We ran DD-PBE0 on r2SCAN geometries on amorphous Zr2Al2O7 with one added Mg atom (charge +2, Fermi level at the gap centre, ⟨lowest-energy site⟩ averaged over the simulation cells) (remark: not checked against measurements; a learned potential made the glass) and found that its solution energy (against a free Mg atom) is -4.70 eV. When an isolated pair of neutral Tc and Sn atoms (lowest electronic state found, classical scattering by the repulsive part of the potential, Sn striking Tc at rest, by laboratory energy) is calculated with scalar-relativistic r2SCAN (remark: not checked against measurements), the nuclear stopping cross section (at 221 eV) is 582 eV Å², the nuclear stopping cross section (at 664 eV) is 1110 eV Å², the nuclear stopping cross section (at 2212 eV) is 2060 eV Å² and the nuclear stopping cross section (at 6637 eV) is 3380 eV Å². We ran LAK on r2SCAN geometries on a Ga atom (bonded to 6 O; to 5 O without the defect; 3.71 Å from the defect) at an O vacancy (charge +2; the missing O was bonded to 1 In and 2 Ga; nearest metals Ga at 2.1 Å, Ga at 2.3 Å, Ga at 2.5 Å, In at 2.9 Å and Ga at 2.9 Å) in amorphous InGaZnO_x (In/Ga/Zn molar ratio 1/4/1) (remark: such values missed their lab check; a learned potential made the glass) and found that its quadrupole coupling C_Q of ⁷¹Ga is -20.2 MHz. We ran DFT (r2SCAN) on an In atom (neighbours O at 2.06, 2.08, 2.11, 2.14 and 2.17 Å; nearest metal Ga at 3.07 Å; 3.7 Å from the defect) at an O vacancy (charge +1; the missing O was bonded to 1 In, 2 Ga and 1 Zn; nearest metals Ga at 1.8 Å, Zn at 2.1 Å, In at 2.3 Å, Ga at 2.3 Å and Ga at 3.4 Å) in amorphous InGaZnO4 (remark: a learned potential made the glass; it may ionize in a larger cell; this form is never the stable one in HSE06) and found that its net s spin on the atom (in its PAW sphere) is 0.003 electrons, its net p spin on the atom (in its PAW sphere) is 0.000 electrons and its net d spin on the atom (in its PAW sphere) is 0.000 electrons. We ran DFT (r2SCAN) on an H atom (neighbours Zn at 1.85 Å (which has 4 O), Zn at 1.89 Å (5 O); nearest O at 2.27 and 2.36 Å) with the most spin in its sphere at interstitial H (charge 0; as H on metal; nearest metals Zn at 1.8 Å, Zn at 1.9 Å, Zn at 2.4 Å, In at 2.6 Å and In at 2.9 Å) in amorphous In-Zn oxide (In:Zn = 2:1) (remark: a learned potential made the glass; the structure isn't a minimum in HSE06; this form is never the stable one in HSE06) and found that its isotropic ¹H hyperfine coupling is 823 MHz, its principal ¹H hyperfine value (smallest in size) is 822 MHz, its principal ¹H hyperfine value (middle in size) is 824 MHz and its principal ¹H hyperfine value (largest in size) is 824 MHz. We ran hybrid DFT (HSE06) on the point defect Hg(Hf) in monoclinic hafnium(IV) oxide (#14) (ground-state structure at each charge state q) (remark: the supercell may bias an open shell's anisotropy; not checked against measurements) and found that its lowest principal value of the elastic dipole (positive if it expands the crystal) (charge -1, Fermi level at the valence band top) is 6.4 eV, its middle principal value of the elastic dipole (positive if it expands the crystal) (charge -1, Fermi level at the valence band top) is 11.9 eV and its highest principal value of the elastic dipole (positive if it expands the crystal) (charge -1, Fermi level at the valence band top) is 14.8 eV. When gaseous C5F10O (name: perfluoro(3-methyl-2-butanone)) is calculated with ωB97M-V//ωB97X-D3(BJ), the O 2p share of the orbital emptied by vertical ionization is 59 %, the C 2p share of the orbital emptied by vertical ionization is 20 %, the F 2p share of the orbital emptied by vertical ionization is 14 %, the C 2s share of the orbital emptied by vertical ionization is 4 % and the root-mean-square radius of the orbital emptied by vertical ionization is 1.6 Å. We ran r2SCAN+rVV10 on the reaction [C2H3O2]* + MoO2Br2 → Br* + [C2H3O2]MoO2Br* at a full inhibitor layer of acetic acid (bound by AcOH → C2H3O2* + ½ H2; 5.6 per nm²) on TiN(100) (clean surface) (1.78 nm² supercell) (remark: not checked against measurements; from a constrained structure, not a true saddle; the adsorbed precursor is ionized, so this holds only at about one per cell; the constraint may raise the top) and found that its activation barrier (from the adsorbed state) is 1.24 eV. We ran transition-state theory on ωB97M-V//PBE0-D3(BJ) on the gas-phase reaction HfCp(NMe2)3 + HF → HfF(NMe2)3 + CpH (remark: not checked against measurements; the barrier from the reactants' complex may be much higher) and found that its log10 of the rate per molecule in s⁻¹ under 100 Pa of the co-reactant (200 °C) is -1.7, its log10 of the rate per molecule in s⁻¹ under 100 Pa of the co-reactant (300 °C) is -1.0 and its log10 of the rate per molecule in s⁻¹ under 100 Pa of the co-reactant (400 °C) is -0.5. We ran r2SCAN+rVV10 on polar orthorhombic (Pca21) Hf0.5Zr0.5O2 with Gd on 12.5% of the cation sites, Ce on 6.25% of the cation sites and compensating vacancies on 3.12% of the O sites (stress-free, one quasi-random Hf13Zr13Gd4Ce2O62 cell, single domain, axis 1 the long one and 3 along the polarization as counted from fluorite) (remark: not checked against measurements; the polar phase is strongly distorted; a more distorted form of the stress-free polar phase is lower) and found that its elastic constant C11 is 332 GPa, its elastic constant C22 is 398 GPa, its elastic constant C33 is 396 GPa, its elastic constant C23 is 143 GPa, its elastic constant C13 is 128 GPa and its elastic constant C12 is 128 GPa. We ran DFT (PBEsol) on wz-Al0.67Sc0.33N with a cation-site B concentration of 16.7% ((0001) layer biaxially strained by +3%, one quasi-random Al24Sc16B8N48 structure, one polar domain) (remark: not checked against measurements) and found that its piezoelectric constant e33 is 3.19 C/m², its piezoelectric constant e31 is -0.46 C/m², its piezoelectric constant e15 is -0.18 C/m² and its piezoelectric constant e31,f of a clamped film is -2.94 C/m². When the reaction H2 → H* + H* on Mo native oxide, modeled as a-MoO3 with 4.1 OH/nm² (supercell area 1.46 nm², p_gas = 10 Pa) is calculated with transition-state theory on ωB97M-V//r2SCAN+rVV10 (remark: r2SCAN+rVV10 missed its lab check on barriers; one patch of a glass that a learned potential made; the product can fall back, so it assumes a further step that takes 1 s; with estimated vibrations), the log10 of the net rate per site in s⁻¹, ignoring competing reactions (150 °C) is -23.3, the log10 of the net rate per site in s⁻¹, ignoring competing reactions (250 °C) is -21.0, the log10 of the net rate per site in s⁻¹, ignoring competing reactions (350 °C) is -19.5 and the log10 of the net rate per site in s⁻¹, ignoring competing reactions (450 °C) is -18.4. We ran DFT (r2SCAN) on an O atom (bonded to 4 Ga; to 3 Ga without the defect; 2.48 Å from the defect) at an O vacancy (charge 0; the missing O was bonded to 3 Ga; nearest metals Ga at 1.4 Å, Ga at 1.5 Å, Ga at 2.3 Å, Ga at 2.7 Å and Ga at 3.4 Å) in non-crystalline In-Ga oxide of metal composition In:Ga = 1:5 (remark: such values missed their lab check; a learned potential made the glass; includes a lasting rearrangement of the glass) and found that its quadrupole coupling C_Q of ¹⁷O is -3.79 MHz and its field-gradient asymmetry η is 0.61. When the reaction Mo(NtBu)2(NMe2)2 → Mo(NtBu)(NMe2)2* + NtBu* (Mo(NtBu)2(NMe2)2 = bis(tert-butylimido)bis(dimethylamido)molybdenum) at a full inhibitor layer of butanethiol (bound by BuSH → C4H9* + S* + ½ H2; 2.7 per nm²) on clean tungsten (110) surface (supercell area 1.48 nm², p_gas = 10 Pa) is calculated with transition-state theory on r2SCAN+rVV10 (remark: not checked against measurements; from a constrained structure, not a true saddle; the inhibitors move aside, over an unknown barrier; with estimated vibrations), the log10 of the prefactor of the reaction from the adsorbed state in s⁻¹ (250 °C) is 9.2 and the log10 of the rate constant of the reaction from the adsorbed state in s⁻¹ (250 °C) is -12.3. When the reaction [C2H3O2]* + HfCp2Me2 → Me* + [C2H3O2]Hf(C5H5)2Me (HfCp2Me2 = bis(cyclopentadienyl)dimethylhafnium) at a full inhibitor layer of acetic acid (bound by AcOH + NH2* → C2H3O2* + NH3; 4.3 per nm²) on non-crystalline Si3N4 with 4.3 surface NH2 and 4.3 surface NH per square nanometer (supercell area 1.16 nm², p_gas = 10 Pa) is calculated with transition-state theory on r2SCAN+rVV10 (remark: not checked against measurements; from a constrained structure, not a true saddle; its edge-sharing tetrahedra may be unusually reactive; one patch of a glass that a learned potential made; other bonds change too; the slab has a lower form; the true top may be higher; with estimated vibrations), the log10 of the net rate per site in s⁻¹, ignoring competing reactions (150 °C) is -23.8, the log10 of the net rate per site in s⁻¹, ignoring competing reactions (250 °C) is -19.8 and the log10 of the net rate per site in s⁻¹, ignoring competing reactions (350 °C) is -17.1. When gaseous NiCl2(PH3)⁻ (doublet, anion of: dichloro(phosphine)nickel) is calculated with ωB97X-D3(BJ), the shortest Ni-Cl distance (center to ligand) is 2.234 Å, the longest Ni-Cl distance (center to ligand) is 2.255 Å, the Ni-P distance is 2.178 Å, the Cl-Ni-Cl angle is 146 degrees, the smallest Cl-Ni-P angle is 100 degrees and the largest Cl-Ni-P angle is 114 degrees. When a Hf atom (in Cl3Hf; bonded to 3 Cl, and to 2 N of the surface) of the adsorbed product of the step N-H* + HfCl4 → N-HfCl3* + HCl on GaN(10-10) with coadsorbed NH2 and H, one on each first-layer Ga and N atom, respectively (adsorbed at a surface density of 1.01 × 10¹⁴ per cm²) is calculated with PBEsol ΔSCF on r2SCAN+rVV10 geometries (remark: not checked against measurements; the product may have lower forms; less sure for a transition metal in a compound), the core-level Hf 4f7/2 binding-energy shift (relative to Hf bonded to 4 Cl in gaseous HfCl4) is -3.74 eV. When the elementary step AlHI* + * → AlI* + H* on Cu(111) is calculated with harmonic transition-state theory on RPBE//rev-vdW-DF2, the log10 of the backward rate constant in s⁻¹ (300 °C, per site at unit coverages) is 10.6. When In substitutional at the Mo site of freestanding single-layer 2H-MoS2 is calculated with r2SCAN+rVV10, the most stable charge with Fermi level in mid gap is 0.00 e. We ran DFT (PBEsol) on the band of the Si-H stretch of SiH bonded to two C and Si (one mode per cell) at the reacting site after the step CH3(g) + H* → CH4(g) (at a surface Si atom) on H-covered 3C-SiC(001)-2×1 (cell area 1.5 nm²) (remark: the product may have lower forms) and found that its mean length of the stretching bonds is 1.504 Å. We ran r2SCAN with HSE06 band edges on the point defect Cr(i) in alpha-quartz silicon(IV) oxide (#154) (remark: a lower state may be missing; less sure for a partly filled d or f shell; the host's gap may be too narrow) and found that its transition level above valence band (+1/0) is 5.95 eV, its transition level below conduction band (+1/0) is 1.85 eV, its transition level above valence band (0/-2) is 7.23 eV and its transition level below conduction band (0/-2) is 0.56 eV. When interstitial B in diamond cubic Si (Fd-3m) (net spin 0 μB at charge +1 and 1 μB at charge 0) is calculated with HISS (remark: one charge is never the lowest (negative U)), the mass-weighted displacement ΔQ between the charge states (+1/0) is 4.71 amu^½ Å and the largest displacement of an atom between the charge states (+1/0) is 0.58 Å. When the reaction [C11H19O2]* + MoO2Cl2 → Cl* + [C11H19O2]MoO2Cl* at a full inhibitor layer of 2,2,6,6-tetramethyl-3,5-heptanedione (enol) (bound by Hthd + OH* → C11H19O2* + H2O; 1.8 per nm²), less one molecule per cell, on amorphous Al2O3 surface with an OH density of 7.2 nm⁻² (1.11 nm² supercell) is calculated with rev-vdW-DF2//r2SCAN+rVV10 (remark: not checked against measurements; one patch of a glass that a learned potential made; the slab has a lower form), the transition-state energy (relative to the separated reactants) is -0.09 eV and the activation barrier (from the adsorbed state) is 1.37 eV. When perovskite SrTiO3 with 2 substitutional Sc_Ti and 1 V_O in 8 formula units (0 K clamped monodomain response, lowest-energy atomic arrangement found, zero-stress geometry in Pm, axes apc ≤ bpc ≤ cpc) is calculated with DFT (LDA) (remark: the same calculation in r2SCAN+rVV10 missed its lab check; a very soft mode makes the permittivity uncertain along one axis; the cell is polar, so this may be a frozen ferroelectric's response; its symmetry isn't settled; omits the quantum motion that keeps real SrTiO3 non-polar), the lowest principal static permittivity is 60.4, the middle principal static permittivity is 162 and the highest principal static permittivity is 610. When C(N)-H(i) in Si2N2O (disilicon dinitride oxide) (#36) (charge -1, spin 1/2, about C1 symmetry, nucleus: Si with 1 O at 1.64 Å, 2 N at 1.73 to 1.74 Å and 1 C at 1.78 Å, 2.44 Å from the atom with the most spin) is calculated with hybrid DFT (HSE06) (remark: this charge is never the stable one; the isotropic part lacks core polarization), the isotropic ²⁹Si hyperfine coupling a is -2.38 MHz and the axial ²⁹Si hyperfine coupling b (A∥ = a + 2b) is -3.90 MHz. When perovskite SrTiO3 with 1 Ba for Sr in 8 formula units (stress-free) is calculated with HSE06 on r2SCAN+rVV10 geometries (remark: not checked against measurements), the energy relative to 0.875 perovskite SrTiO3 + 0.125 perovskite BaTiO3 is 10.4 meV per formula unit. When GB self-diffusion in hcp Ru (along the (10-11)[1-210] symmetric tilt GB) is calculated with RPBE (remark: the same calculation in r2SCAN missed its lab check), the activation energy including any defect formation (along [1-210]) is 3.25 eV and the activation energy including any defect formation (along [10-1-2]) is 4.08 eV. We ran ωB97M-V//ωB97X-D3(BJ) on gaseous TaH4 (name: tantalum tetrahydride) and found that its Ta 5d share of the extra electron's orbital in the relaxed anion is 99 % and its root-mean-square radius of the extra electron's orbital in the relaxed anion is 1.4 Å. We ran DFT (PBEsol) on barium-doped tetragonal HfO2 (space group P42/nmc) with Ba on 3.12% of its cation sites and compensating vacancies on 1.56% of its O sites (0% biaxial strain relative to the polar phase's (001) plane, lowest-energy orientation for this phase, one Hf31BaO63 SQS cell) (remark: not checked against measurements; the tetragonal cell is distorted, and is tetragonal only on average) and found that its shortest edge of the pseudocubic cell is 5.020 Å, its middle edge of the pseudocubic cell is 5.098 Å and its longest edge of the pseudocubic cell is 5.249 Å. When a 5-layer stack of H-MoTe2 in AbA BcB CaC AbA BcB stacking (sites lettered from the bottom, anions in capitals) is calculated with optB86b-vdW (remark: not checked against measurements), the mean electrostatic potential at layer 2's atoms minus layer 1's (from the bottom) is -46.8 mV, the mean electrostatic potential at layer 3's atoms minus layer 2's (from the bottom) is -57.4 mV, the mean electrostatic potential at layer 4's atoms minus layer 3's (from the bottom) is -57.4 mV and the mean electrostatic potential at layer 5's atoms minus layer 4's (from the bottom) is -63.9 mV. We ran harmonic transition-state theory on RPBE//rev-vdW-DF2 on the reaction Ti(C6H6)2* → Ti(cyclo[CCHCHCHCHCH])(C6H6)* + H* on Si-terminated C54-TiSi2(111) precovered with 15.4 Si per nm² (surface cell area 1.82 nm²) (remark: the barrier may be too high, as the path starts above the reactants' lowest state; the layer is metastable; the barrier may be too low, as DFT didn't follow the whole path) and found that its log10 of the reaction probability per collision from the gas (300 °C) is -16.0. When an O atom (bonded to 2 In and 1 Ga; 2.41 Å from the defect) at an O vacancy holding one H (charge +1; as H on metal; the missing O was bonded to 3 In; nearest metals In at 2.0 Å, In at 2.1 Å, In at 2.5 Å, Ga at 3.2 Å and In at 3.5 Å) in non-crystalline In-Ga oxide of metal composition In:Ga = 1:1 is calculated with DFT (r2SCAN) (remark: not checked against measurements; a learned potential made the glass; without the cell's charged background, about 0.2 eV higher per unit of positive charge; with the core hole its sign may differ), the initial-state O 1s binding-energy shift (relative to its element's mean in the defect-free film) is -0.01 eV and the initial-state O 1s binding-energy shift (relative to the same atom without the defect) is 0.44 eV.